DFT results

- HgCd2Te2Se in Cmc2_1, In_Cd, in the growth limit that most favours this defect: r2SCAN+rVV10 with HSE06 band edges formation energy with Fermi level in mid gap -0.17 eV
- Ba2Si3O8 in P2_1, (102)-oriented surface, outermost layer 2 Ba, subsurface 2 O and 2 O: r2SCAN surface energy 0.80 J/m²
- low quartz (SiO2), nearest-neighbor C_Si–S_O pair: HSE06 (remark: C_Si–S_O can rearrange into a lower defect; the host may rearrange around C_Si–S_O(+2)) binding energy (positive if they attract) (C_Si(+1) + S_O(+1) → C_Si–S_O(+2)) 1.84 eV
- SrZnF4 in I4_1/a, (001)-oriented surface, outermost layer 2 F, subsurface SrZn, from the bulk band edges: r2SCAN ionization potential 8.65 eV
- AgxCu1−xAlO2 (x = 0.733) in R-3m, random solid solution: HSE06 calculated band gap with spin-orbit coupling 2.86 eV
- Ba2CaSeO6 in Fm-3m, (100) surface, ending in CaSeO4 over O, from the bulk band edges: r2SCAN ionization potential 5.71 eV
- CsCl-type MgPd, (111)-oriented surface, outermost layer Pd, subsurface Mg: r2SCAN work function 4.36 eV
- Li2Cu2TeO6 in C2/m, (10-1)-oriented surface, outermost layer O, subsurface 2 O, from the bulk band edges: HSE06 ionization potential 7.20 eV
- hexagonal La2O3, nearest-neighbor N_O–N_O pair: PBE0 (remark: N_O–N_O(+4) may not be converged; a level of N_O–N_O may be missing) transition level above valence band (+4/+3) 2.14 eV
- ZnCN2 in I-42d, migration of the Zn interstitial, ion charge: 2, path: the easiest: r2SCAN on a learned potential's paths migration barrier 0.09 eV
- BeCdGe2P4 in I-4, Be_Ge, 2b site (0, 0, 0.5), under growth conditions most favorable to the defect: r2SCAN with HSE06 band edges (remark: further charges may be stable) formation energy with Fermi level at valence band top (charge -1) 2.24 eV, formation energy with Fermi level at valence band top (charge -2) 2.67 eV
- NaVO2F2 in P2_1, Vac_F, at (0.36, 0.5, 0.24), Wyckoff 2a: DD-RSH-CAM (remark: further charges may be stable) transition level above valence band (+1/0) 2.95 eV, transition level below conduction band (+1/0) 3.28 eV
- beta-Si3N4 in P63/m, C on N's site next to Hf on Si's site: HSE06 (remark: shallow levels aren't counted) highest stable charge 1 e
- Sc2ZrMoO8 in Cmmm, (112)-oriented surface, outermost layer O, subsurface 3 O: r2SCAN surface energy 1.14 J/m²
- La3CuSiS7 in P6_3, Cu_La: r2SCAN with HSE06 band edges (remark: further charges may be stable) zero phonon line (electron capture at charge -1) 1.64 eV, relaxation energy (electron capture at charge -1) 0.30 eV, mean phonon energy (electron capture at charge -1) 26 meV, lower bound on the Huang Rhys factor (electron capture at charge -1) 11.6, classical barrier to nonradiative capture (electron capture at charge -1) 1.51 eV, emission peak if radiative (electron capture at charge -1) 1.34 eV
- MgSn(BO3)2 in R-3, V_O: r2SCAN with HSE06 band edges (remark: further charges may be stable) emission width at 300 K (hole capture at charge +1) 0.88 eV